Computed values

Calculations on NbNi in P4/nmm with HSE06 (remark: without LO-TO splitting) yield a highest optical phonon frequency at Γ of 258 1/cm.